[DFT (r2SCAN)] SrPt2 (Fd-3m): shear modulus μ = 54.2 GPa, E-modulus = 143 GPa, Poisson's ratio σ = 0.32, density = 13.3 g cm⁻³, bulk modulus −V(∂P/∂V) = 131 GPa, universal elastic anisotropy (A_U) = 0.14 [expt.: density = 13.65 g/cm³ (Cu2Mg type (C15))]
[DFT (r2SCAN)] TiCr3Al2C2 (P3m1): shear modulus μ = 129 GPa, E-modulus = 303 GPa, Poisson's ratio σ = 0.17, density = 4.93 g cm⁻³, bulk modulus −V(∂P/∂V) = 154 GPa, universal elastic anisotropy (A_U) = 0.01
[DFT (r2SCAN)] Cu2PtIn (P4/mmm): shear modulus μ = 47.8 GPa, E-modulus = 130 GPa, Poisson's ratio σ = 0.36, density = 12.4 g cm⁻³, bulk modulus −V(∂P/∂V) = 156 GPa, universal elastic anisotropy (A_U) = 0.69
[DFT (r2SCAN)] Pt6SnBi (P4/mmm): shear modulus μ = 37.3 GPa, E-modulus = 105 GPa, Poisson's ratio σ = 0.41, density = 18.3 g cm⁻³, bulk modulus −V(∂P/∂V) = 196 GPa, universal elastic anisotropy (A_U) = 0.09
[r2SCAN+rVV10] SnN2F2 (Cm): shear modulus μ = 4.5 GPa, E-modulus = 12.0 GPa, Poisson's ratio σ = 0.33, density = 3.21 g cm⁻³, bulk modulus −V(∂P/∂V) = 9.4 GPa, universal elastic anisotropy (A_U) = 1.3
[DFT (r2SCAN)] YHfCoAs2 (P63mc): shear modulus μ = 73.7 GPa, E-modulus = 184 GPa, Poisson's ratio σ = 0.25, density = 8.45 g cm⁻³, bulk modulus −V(∂P/∂V) = 120 GPa, universal elastic anisotropy (A_U) = 0.10
[DFT (r2SCAN)] SrNb5Se8 (C2/m): shear modulus μ = 45.6 GPa, E-modulus = 116 GPa, Poisson's ratio σ = 0.27, density = 6.68 g cm⁻³, bulk modulus −V(∂P/∂V) = 84.0 GPa, universal elastic anisotropy (A_U) = 0.43
[DFT (r2SCAN)] Y4Co7Si6 (Im-3m): shear modulus μ = 87.5 GPa, E-modulus = 212 GPa, Poisson's ratio σ = 0.21, density = 6.07 g cm⁻³, bulk modulus −V(∂P/∂V) = 122 GPa, universal elastic anisotropy (A_U) = 0.23
[DFT (r2SCAN)] ScPd2Pt (P4/mmm): shear modulus μ = 75.0 GPa, E-modulus = 197 GPa, Poisson's ratio σ = 0.32, density = 12 g cm⁻³, bulk modulus −V(∂P/∂V) = 178 GPa, universal elastic anisotropy (A_U) = 0.58
[DFT (r2SCAN)] MgGeSe2 (P-3m1): shear modulus μ = 37.6 GPa, E-modulus = 94.2 GPa, Poisson's ratio σ = 0.25, density = 4.82 g cm⁻³, bulk modulus −V(∂P/∂V) = 63.4 GPa, universal elastic anisotropy (A_U) = 0.39
[r2SCAN+U] ErMnO3 (P63cm): shear modulus μ = 80.2 GPa, E-modulus = 209 GPa, Poisson's ratio σ = 0.30, density = 7.39 g cm⁻³, bulk modulus −V(∂P/∂V) = 171 GPa, universal elastic anisotropy (A_U) = 0.40 [expt.: density = 7.2 g/cm³ (hexagonal, pycnometry)]
[DFT (r2SCAN)] BaMg2IrGa (P4/mmm): shear modulus μ = 32.0 GPa, E-modulus = 81.8 GPa, Poisson's ratio σ = 0.28, density = 5.91 g cm⁻³, bulk modulus −V(∂P/∂V) = 60.8 GPa, universal elastic anisotropy (A_U) = 4.1
[DFT (r2SCAN)] Ca2MnPt4Si3 (P-4m2): shear modulus μ = 28.3 GPa, E-modulus = 79.1 GPa, Poisson's ratio σ = 0.40, density = 9.37 g cm⁻³, bulk modulus −V(∂P/∂V) = 128 GPa, universal elastic anisotropy (A_U) = 3.8
[DFT (r2SCAN)] PrZn2 (Imma): shear modulus μ = 23.9 GPa, E-modulus = 62.7 GPa, Poisson's ratio σ = 0.31, density = 6.99 g cm⁻³, bulk modulus −V(∂P/∂V) = 54.1 GPa, universal elastic anisotropy (A_U) = 0.81
[r2SCAN+rVV10] C32H32N2O2 (P-1): shear modulus μ = 5.5 GPa, E-modulus = 14.5 GPa, Poisson's ratio σ = 0.33, density = 1.30 g cm⁻³, bulk modulus −V(∂P/∂V) = 10.9 GPa, universal elastic anisotropy (A_U) = 22
[DFT (r2SCAN)] Sc3Ir2In4 (P-6): shear modulus μ = 49.3 GPa, E-modulus = 127 GPa, Poisson's ratio σ = 0.29, density = 9.00 g cm⁻³, bulk modulus −V(∂P/∂V) = 95.0 GPa, universal elastic anisotropy (A_U) = 0.65